Simulation summary

Sr4IrAu(101) in P4/mmm, no. 123, 8.5 Å thick film by r²SCAN -> specific surface energy 0.44 J m⁻²
Ag3Al(100) in C2/m, no. 12, 4.0 Å thick film by r²SCAN (remark: doubtful: the cells may differ in a second way, such as a distortion that only some of them made, so their differences needn't come from the stated change) -> specific surface energy 1.02 J m⁻²
SrNi2Ga2(100) in P4/nmm, no. 129, 8.4 Å thick film by r²SCAN -> specific surface energy 1.08 J m⁻²
NbPtGe(010) in P21/m, no. 11, 5.8 Å thick film by HSE06 (remark: doubtful: it includes the strain energy of another functional's geometry) -> specific surface energy 2.10 J m⁻²
lithium arsenide(0001) in P63/mmc, no. 194, 11.7 Å thick film by PBEsol -> specific surface energy 0.48 J m⁻²
Zr8Cu(100) in I4/mmm, no. 139, 18.9 Å thick film by r²SCAN -> specific surface energy 1.80 J m⁻²
BeZnTe2(010) in Cm, no. 8, 10.3 Å thick film by HISS (remark: doubtful: it includes the strain energy of another functional's geometry) -> specific surface energy 0.36 J m⁻²
Pt4Cu(100) in I4/m, no. 87, 9.1 Å thick film by HSE06 (remark: doubtful: it includes the strain energy of another functional's geometry) -> specific surface energy 2.30 J m⁻²
Hf2Au3Cu in P4mm, (110) surface, 9.8 Å film by PBEsol -> specific surface energy 1.36 J m⁻²
IrCoCuAl(110) in F-43m, no. 216, 6.2 Å thick film by HSE06 (remark: doubtful: it includes the strain energy of another functional's geometry) -> specific surface energy 1.78 J m⁻²
CdHg2S3(100) in Cmc21, no. 36, 6.2 Å thick film by r²SCAN -> specific surface energy 0.23 J m⁻²
Sr2CuCrO3S(100) in P4/nmm, no. 129, 5.8 Å thick film by PBEsol -> specific surface energy 0.97 J m⁻²
SrMgAgAl2 in Imm2, (010) surface, 6.8 Å film by r²SCAN -> specific surface energy 0.92 J m⁻²
half-Heusler ZrIrAs(110), 17.2 Å thick film by r²SCAN -> specific surface energy 1.82 J m⁻²
Ca3Al2Si2(100) in Immm, no. 71, 10.2 Å thick film by optPBE-vdW (remark: doubtful: it includes the strain energy of another functional's geometry) -> specific surface energy 1.19 J m⁻²
Ga7Al3(110) in C2/m, no. 12, 7.7 Å thick film by PBEsol -> specific surface energy 0.73 J m⁻²